First-principles data

1. SrTeS3 in Pna21: DFT (r2SCAN) net magnetization 0.00 μB per atom